Simulation summary

With PBE, we obtain for MnOsAl4 (P4/mmm) a formation energy of -0.30 eV per atom.

With MACE-MPA-0 (machine-learned potential), we obtain for Al1 Cu2 In1 O5 (P63/mmc, no. 194) a formation energy of -1.55 eV per atom.